Simulation summary

1. La2RuIr3As4 [P-4m2]: r2SCAN (remark: metallic, and in good metals electrons carry most of the heat) B/G 2.30, longitudinal wave speed c$_{L}$ 4.78 km/s, v$_{t}$ 2.51 km/s, average acoustic velocity 2.80 km/s, T$_{D}$ 315 K, glass limit of κ$_{lat}$ 0.78 W m-1 K-1
2. GaYSi [Imma, No. 74]: r2SCAN width of the hyperbolic region 0.00 eV, average interband ε₂ between 800 and 2500 nm 40
3. Ca$_{3}$AgCs$_{4}$F$_{12}$ [Im$\bar{3}$m, No. 229]: r2SCAN formation energy per atom -3.30 eV atom⁻¹
4. NdCuOTe [P4/nmm]: r2SCAN number of 5d electrons per neodymium atom in filled states 1.4, barycentre of the filled part of the Nd 5d band referenced to the valence band edge E$_{v}$ -4.48 eV, number of 3d electrons per copper atom in filled states 9.9, barycentre of the filled part of the Cu 3d band referenced to the valence band edge E$_{v}$ -2.45 eV, number of 2p electrons per oxygen atom in filled states 4.8, barycentre of the filled part of the O 2p band referenced to the valence band edge E$_{v}$ -4.21 eV